Simulation summary

PBEsol predicts that GeSi5N8 (space group Pm) (+0.8% biaxial strain in the (001) plane) has a lattice constant a of 7.739 Å, a lattice constant b of 2.963 Å, a lattice constant c of 7.681 Å, a density of 3.544 g/cm³, a mean distance to the nearest neighbour of 1.745 Å and a shortest distance from Si to its first shell of neighbours of 1.721 Å.

HSEsol gives a two-dimensional crystal of Bi5SbTe9 (biaxial in-plane strain ε = +1%) a calculated smallest direct gap of 1.497 eV.

PET-MAD-S 1.6 (machine-learned potential) gives intermetallic HfCd2 (space group P6_3/mmc, No. 194) (under biaxial strain of +2% in the (0001) plane, other dimensions fixed) an energy relative to the unstrained cell of 12.15 meV/atom and a mean in-plane stress, positive in tension of 4.513 GPa.

BKS (force field) gives alpha-quartz SiO2 (+2% [0001] uniaxial strain) an energy relative to the unstrained cell of 1.592 meV/atom and a uniaxial stress, positive in tension of 1.991 GPa.

PBE+U predicts that Gd2Fe12Si7 (gadolinium iron silicide) (space group P-6, No. 174) has a largest spin moment on one atom of 6.970 μB.

LDA predicts that ScB3P4 (space group Amm2, No. 38) (remark: doubtful: it includes the strain energy of another functional's geometry) has an energy of formation of 0.26 eV per atom.

PBE+U gives intermetallic Eu2Hg6Al (space group C2/m, No. 12) a volume of 27.3 Å³ per atom.

optB88-vdW gives intermetallic Mo2Ga5 (space group P4/mbm, No. 127) (shear strain of +5.4% between the [100] and [001] directions) a density of states within about 0.4 eV of the Fermi level of 0.494 states/eV per atom.

revPBE predicts that ZnSnO3 (space group R32) (started as R3) (remark: doubtful: it includes the strain energy of another functional's geometry) has an energy relative to the R32 structure of -0.050 meV/atom.

PBE+D3(BJ) predicts that ZrCl4 (space group P2/c) (+1.2% biaxial strain in the (010) plane) has an energy relative to the unstrained cell of 0.376 meV/atom and a mean in-plane stress, positive in tension of 0.301 GPa.

PBE gives Zn4SSe2Te (space group I-4, No. 82) a volume of 24.1 Å³ per atom.

LDA predicts that alpha-NaS (space group P-62m) has a calculated band gap of 0.66 eV.